Simulation summary

formula & space group & functional & remark & excess enthalpy over a mechanical mixture of Pm Li4H8O4Br3Cl and Pm Li4H8O4I3Cl [meV/atom] \\
\hline
Li4H8O4IBr2Cl & Pm & r²SCAN & doubtful: it includes the strain energy of another functional's geometry & 5.093 \\